DFT results

bare Ag(111), ordered monolayer of the carboxylic acid C12H25NO2 (R-COOH → RCOO* + ½ H2, R = 11-aminoundecyl) / r²SCAN+rVV10 on rev-vdW-DF2 geometries (remark: not checked against measurements; a small difference, which magnifies errors) / reaction energy per additional molecule as coverage goes from 3.97 to 4.63 nm⁻² (negative if favourable) -1.0 eV / reaction energy per additional molecule as coverage goes from 4.63 to 5.56 nm⁻² (negative if favourable) -2.2 eV
gas-phase dissociative ionization e⁻ + SeCl(NEt2) → Se(NEt2)⁺ + Cl + 2 e⁻ / PBE0-D3(BJ)//ωB97X-D3(BJ) (remark: not checked against measurements) / thermochemical threshold at 0 K 10.09 eV
tetragonal SrTiO3 [I4/mcm], Mn on Ti's site, charge 0, spin 3/2, about C1 symmetry, nucleus: O with 1 Mn at 1.94 Å, 1 Ti at 1.94 Å and 3 Sr at 2.67 to 2.78 Å, 1.94 Å from the atom with the most spin / r²SCAN on HSE06 geometries (remark: some of the distortion may be the host's own; its structure isn't quite that of the measured centre; in a test radical the isotropic part was over 25% off the all-electron value) / a_iso(¹⁷O) -0.87 MHz / axial component of the ¹⁷O hyperfine tensor, (A∥ − A_iso)/2 1.90 MHz
O at an interstitial site near the interface between the WSe2 monolayer and its amorphous HfO2 overlayer, 0.1 Å into the monolayer WSe2 from interface 1, bonded to 1 Hf + 1 Se at charge 0, bonded to 3 Hf at charge -2 / HISS (remark: one site in one model; one charge is only metastable; includes a wider rearrangement of the stack; the defect moves or rebonds away from this site; not converged with the cell's size; its depth differs with its charge; the same calculation in HSE06 missed its lab check) / trap level E_t(0/-2) measured from E_V of the WSe2 monolayer -0.27 eV / trap level E_t(-1/-2) measured from E_V of the WSe2 monolayer -1.39 eV
bare cubic TaN(100), distorted, surface Ta atom (bonded to 5 N, and to Cl of the adsorbate; 0.6 Å below the adsorbate-free surface's top heavy atom; one of 3 alike) beside intact adsorbed SiCl4, coverage 0.65 per nm² / PBEsol ΔSCF on r²SCAN+rVV10 geometries (remark: its lab check passed, but had no case like this; the thin slab distorts; the surface is metastable, as it has a lower form; partly dissociated, with a bond stretched by over 18%; the slab is probably too thin, so it may be 0.4 eV off; at best metastable, as a reacted form is lower) / XPS chemical shift of Ta 4f7/2 from the substrate component -0.16 eV
Si–N bond cleavage by H3PO4 together with H3O⁺ in the silicon nitride cluster model Si(OH)3-NHSi(OH)3 in aqueous solution, microsolvated by 3 additional H2O, c(preassociated etchant) = 1 mol/L, associative path / LC-ωPBE-D3(BJ)/SMD//B3LYP-D4 (remark: this method missed its lab check) / ΔG of the reactant complex vs. separated reactants (25 °C) 15.6 kJ/mol / Gibbs free energy of the first transition state (Si-O bond formation) relative to the separated reactants at 25 °C 50.7 kJ/mol / Gibbs free energy of the intermediate (adduct) relative to the separated reactants at 25 °C 0.8 kJ/mol / Gibbs energy at 25 °C of the second transition state, where the silicon–nitrogen bond breaks, referenced to infinitely separated reactants 21.3 kJ/mol / ΔG of the product complex vs. separated reactants (25 °C) -53.6 kJ/mol
rutile (O2Ti), point defect Ru_Ti, charge +2, spin 1, about C2 symmetry, nucleus: Ti with 6 O at 1.83 to 2.12 Å, 3.04 Å from the atom with the most spin, mean of 2 alike / r²SCAN on HSE06 geometries (remark: not checked against measurements) / ⁴⁷Ti quadrupolar coupling constant -15.8 MHz
amorphous oxide of In and Ga in the atomic ratio 1:2, O atom (bonded to 1 In and 2 Ga at 1.87 to 2.13 Å), defect-free quenched configuration #7 / r²SCAN with semicore states (remark: such values missed their lab check; a learned potential made the glass) / ¹⁷O QCC (C_Q) 3.05 MHz
the reaction N2H4* → NH2NH* + H* on Ru(0001) precovered with 2.9 PF3 per nm², 1.02 nm² cell / r²SCAN+rVV10//rev-vdW-DF2 (remark: the same calculation in rev-vdW-DF2 missed its lab check on clean surfaces' barriers) / energy barrier for the surface reaction from the adsorbed initial state 1.06 eV / E_TS − E(separately adsorbed products) 1.69 eV / change in apparent activation energy relative to the clean surface, both measured from the gas phase -0.14 eV
hydroxylated monoclinic HfO2(-111), with 2.3 terminal OH and 2.3 bridging OH per nm², band of the antisymmetric deformation of CH3 bonded to C (4 modes per cell) at the reacting site after the step O-H* + GaEt3 → O-GaEt2* + C2H6, 1.3 nm² cell / r²SCAN+rVV10 (remark: such values missed their lab check in r2SCAN+rVV10; the product may have lower forms) / intensity-weighted ⟨ν̃_harm⟩ 1484 cm^-1 / harmonic frequency with H replaced by D 1070 cm^-1
a single Bi adatom on monolayer MoSe2 / transition-state theory on r²SCAN+rVV10 (remark: this method missed its lab check on barriers; only a scale, as the barrier is under 3 kT) / surface-diffusion hop rate per path, lowest-barrier direction, 25 °C 1.9e+11 s⁻¹ / surface-diffusion hop rate per path, lowest-barrier direction, 100 °C 2.3e+11 s⁻¹ / surface-diffusion hop rate per path, lowest-barrier direction, 250 °C 2.8e+11 s⁻¹ / surface-diffusion hop rate per path, lowest-barrier direction, 400 °C 3.2e+11 s⁻¹
pristine Ti(0001), ordered monolayer of the phosphonic acid C18H39O3P (R-PO(OH)2 → RPO3H* + ½ H2, R = octadecyl), areal density 3.85 nm⁻², 2-molecule supercell / BEEF-vdW on rev-vdW-DF2 geometries (remark: not checked against measurements; r2SCAN+rVV10's magnetism here may be an artefact; a packing that reacted further is lower, so the layer may not last; without spin, though the layer may be magnetic) / SAM formation energy per molecule vs the unfunctionalized surface and gas-phase precursor (negative if exothermic) -4.12 eV
bare AlN(10-10), etch step COF2(g) → COF (on 1 Al and 1 N) + F (on 1 Al), with the surface's Al-N formed, and Al-N parted (COF2 breaking its C-F bond), 0.93 nm² cell / r²SCAN+rVV10 (remark: not checked against measurements; crowded by its periodic images) / relative energy of the product (separated reactants = 0) -5.23 eV
B–O bond scission via acidic hydrolysis with H3O⁺(aq) in the B(OH)2–OSi(OH)3 cluster model of borosilicate glass, extra explicit waters: 2, etchant: 1 M, mechanism: associative / LC-ωPBE-D3(BJ)/SMD//B3LYP-D4 (remark: this method missed its lab check; the change with temperature is unreliable; probably too high, as the hydronium must stay beside the bond) / log10 of the Eyring rate constant per bond (s⁻¹) at 80 °C and 1 M etchant 2.0 / log10 of the Eyring rate constant per bond (s⁻¹) at 160 °C and 1 M etchant 2.4
bare diamond(100), with symmetric dimers (2×1), O atom (in OH; bonded to H, and to C of the surface) of reacted H2O (split into OH (on C) and H (on C)), adsorbed at an areal density of 0.99/nm² / r²SCAN on r²SCAN+rVV10 geometries (remark: other products may be lower) / ground-state QTAIM charge of O -1.20 e / Bader atomic charge q(O) in the core-hole final state, hole charge counted -0.76 e / adsorbate Bader electron gain in the core-hole state (overstates charge transfer) 0.34
amorphous InGaZnO4 (cooled at 3 K/ps), In atom (bonded to 6 O; 3.73 Å from the defect) at an O vacancy (charge +2; the missing O was bonded to 2 In, 1 Ga and 1 Zn; nearest metals Zn at 2.3 Å, Ga at 2.3 Å, In at 2.4 Å, In at 2.4 Å and Zn at 3.7 Å) / DFT (r2SCAN) (remark: not checked against measurements; a learned potential made the glass; without the cell's charged background, about 0.2 eV higher per unit of positive charge; with the core hole its sign may differ) / initial-state ΔBE(In 1s) vs. the In mean in the defect-free film -0.28 eV / In 1s binding energy shift in the initial-state approximation, relative to the same atom without the defect 0.00 eV